Computed values

| Compound | Space group | Theory | Isotropic aggregate VS [km s⁻¹] | Debye temperature derived from elastic moduli [K] |
|---|---|---|---|---|
| In4Al2PAs5 | P3m1 | r2SCAN | 2.619 | 293.1 |